{"formula": "Sr2RhAl2", "sg": "R-3m, no. 166", "xc": "DFT-r2SCAN", "principal component of the electric field gradient at the aluminum site [×10²¹ V/m²]": 3.93, "Al quadrupolar asymmetry parameter η_Q": 0.00, "absolute value of the nuclear quadrupole coupling constant of aluminum [MHz]": 13.9, "highest pure quadrupole resonance frequency of aluminum [MHz]": 4.18}
{"formula": "Rb2LiInBr6", "sg": "Fm-3m", "xc": "r2SCAN+rVV10", "principal component of the electric field gradient at the rubidium site [×10²¹ V/m²]": 0.00, "principal component of the electric field gradient at the lithium site [×10²¹ V/m²]": 0.00, "principal component of the electric field gradient at the indium site [×10²¹ V/m²]": 0.00, "principal component of the electric field gradient at the bromine site [×10²¹ V/m²]": 26.5, "Br quadrupolar asymmetry parameter η_Q": 0.00, "absolute value of the nuclear quadrupole coupling constant of bromine [MHz]": 198}
{"formula": "YRuP", "sg": "P-62m, no. 189", "xc": "DFT-r2SCAN", "principal component of the electric field gradient at the yttrium site [×10²¹ V/m²]": 1.73, "Y quadrupolar asymmetry parameter η_Q": 0.41, "principal component of the electric field gradient at the ruthenium site [×10²¹ V/m²]": 0.56, "Ru quadrupolar asymmetry parameter η_Q": 0.56, "absolute value of the nuclear quadrupole coupling constant of ruthenium [MHz]": 6.23, "highest pure quadrupole resonance frequency of ruthenium [MHz]": 1.77}
{"formula": "PuMo2Si2C", "sg": "P4/mmm", "xc": "DFT-r2SCAN", "principal component of the electric field gradient at the carbon site [×10²¹ V/m²]": 2.79, "C quadrupolar asymmetry parameter η_Q": 0.00}
{"formula": "Li2La3Pb4", "sg": "C2/m, no. 12", "xc": "DFT-r2SCAN", "principal component of the electric field gradient at the lithium site [×10²¹ V/m²]": 0.05, "Li quadrupolar asymmetry parameter η_Q": 0.23, "absolute value of the nuclear quadrupole coupling constant of lithium [MHz]": 0.051, "highest pure quadrupole resonance frequency of lithium [MHz]": 0.026}
{"formula": "BaSnO3", "sg": "Pnma, no. 62", "xc": "DFT-r2SCAN", "principal component of the electric field gradient at the barium site [×10²¹ V/m²]": -7.10, "Ba quadrupolar asymmetry parameter η_Q": 0.92, "absolute value of the nuclear quadrupole coupling constant of barium [MHz]": 40.5, "highest pure quadrupole resonance frequency of barium [MHz]": 23.0, "principal component of the electric field gradient at the tin site [×10²¹ V/m²]": -21.9, "Sn quadrupolar asymmetry parameter η_Q": 0.56}
{"formula": "TlMnInI4", "sg": "P21/m, no. 11", "xc": "r2SCAN+U+rVV10", "principal component of the electric field gradient at the thallium site [×10²¹ V/m²]": 8.18, "Tl quadrupolar asymmetry parameter η_Q": 0.47, "principal component of the electric field gradient at the manganese site [×10²¹ V/m²]": 1.42, "Mn quadrupolar asymmetry parameter η_Q": 0.24, "absolute value of the nuclear quadrupole coupling constant of manganese [MHz]": 11.4, "highest pure quadrupole resonance frequency of manganese [MHz]": 3.37}
{"formula": "TlGeI3", "sg": "Pnma, no. 62", "xc": "r2SCAN+rVV10", "principal component of the electric field gradient at the thallium site [×10²¹ V/m²]": -2.59, "Tl quadrupolar asymmetry parameter η_Q": 0.52, "principal component of the electric field gradient at the germanium site [×10²¹ V/m²]": -2.24, "Ge quadrupolar asymmetry parameter η_Q": 0.17, "absolute value of the nuclear quadrupole coupling constant of germanium [MHz]": 10.6, "highest pure quadrupole resonance frequency of germanium [MHz]": 1.76}
{"formula": "Ca6ZnIn5", "sg": "Cmmm, no. 65", "xc": "DFT-r2SCAN", "principal component of the electric field gradient at the zinc site [×10²¹ V/m²]": 0.71, "Zn quadrupolar asymmetry parameter η_Q": 0.12, "absolute value of the nuclear quadrupole coupling constant of zinc [MHz]": 2.10, "highest pure quadrupole resonance frequency of zinc [MHz]": 0.627}
{"formula": "SrSn2P2", "sg": "P-3m1", "xc": "r2SCAN+rVV10", "principal component of the electric field gradient at the strontium site [×10²¹ V/m²]": -0.98, "Sr quadrupolar asymmetry parameter η_Q": 0.00, "absolute value of the nuclear quadrupole coupling constant of strontium [MHz]": 7.23, "highest pure quadrupole resonance frequency of strontium [MHz]": 1.20, "principal component of the electric field gradient at the tin site [×10²¹ V/m²]": -10.0, "Sn quadrupolar asymmetry parameter η_Q": 0.00}
{"formula": "C24H34O2S2", "sg": "P-1, no. 2", "xc": "r2SCAN+rVV10", "principal component of the electric field gradient at the oxygen site [×10²¹ V/m²]": -17.2, "O quadrupolar asymmetry parameter η_Q": 0.17, "absolute value of the nuclear quadrupole coupling constant of oxygen [MHz]": 10.7, "highest pure quadrupole resonance frequency of oxygen [MHz]": 3.18, "principal component of the electric field gradient at the sulfur site [×10²¹ V/m²]": 15.8, "S quadrupolar asymmetry parameter η_Q": 0.53}
{"formula": "ordered Hf0.5Zr1.5Rh", "sg": "P4mm, no. 99", "xc": "DFT-r2SCAN", "principal component of the electric field gradient at the hafnium site [×10²¹ V/m²]": 8.25, "Hf quadrupolar asymmetry parameter η_Q": 0.00, "absolute value of the nuclear quadrupole coupling constant of hafnium [MHz]": 672, "highest pure quadrupole resonance frequency of hafnium [MHz]": 144}
{"formula": "HfTiPd2Cu2In2", "sg": "P-4m2, no. 115", "xc": "DFT-r2SCAN", "principal component of the electric field gradient at the hafnium site [×10²¹ V/m²]": -1.18, "Hf quadrupolar asymmetry parameter η_Q": 0.00, "absolute value of the nuclear quadrupole coupling constant of hafnium [MHz]": 95.8, "highest pure quadrupole resonance frequency of hafnium [MHz]": 20.5, "principal component of the electric field gradient at the titanium site [×10²¹ V/m²]": 0.53, "Ti quadrupolar asymmetry parameter η_Q": 0.00}
{"formula": "CaP2S6", "sg": "C2/c", "xc": "DFT-r2SCAN", "principal component of the electric field gradient at the calcium site [×10²¹ V/m²]": 1.93, "Ca quadrupolar asymmetry parameter η_Q": 0.40, "absolute value of the nuclear quadrupole coupling constant of calcium [MHz]": 1.91, "highest pure quadrupole resonance frequency of calcium [MHz]": 0.402, "principal component of the electric field gradient at the phosphorus site [×10²¹ V/m²]": -3.97, "P quadrupolar asymmetry parameter η_Q": 0.65}
{"formula": "SrAu8Bi3", "sg": "R3m, no. 160", "xc": "DFT-r2SCAN", "principal component of the electric field gradient at the strontium site [×10²¹ V/m²]": -0.41, "Sr quadrupolar asymmetry parameter η_Q": 0.00, "absolute value of the nuclear quadrupole coupling constant of strontium [MHz]": 3.00, "highest pure quadrupole resonance frequency of strontium [MHz]": 0.500}
{"formula": "Rb2CaHg2Se4", "sg": "C2/m", "xc": "r2SCAN+rVV10", "principal component of the electric field gradient at the rubidium site [×10²¹ V/m²]": -0.98, "Rb quadrupolar asymmetry parameter η_Q": 0.37, "absolute value of the nuclear quadrupole coupling constant of rubidium [MHz]": 3.15, "highest pure quadrupole resonance frequency of rubidium [MHz]": 1.61, "principal component of the electric field gradient at the calcium site [×10²¹ V/m²]": 3.24, "Ca quadrupolar asymmetry parameter η_Q": 0.17}